Task: estimate the HSE06 result for InGa2AlAs4 (Pmm2) (-1.6% biaxial strain parallel to (001)).
Answer: average volume per atom 23.8 Å³ per atom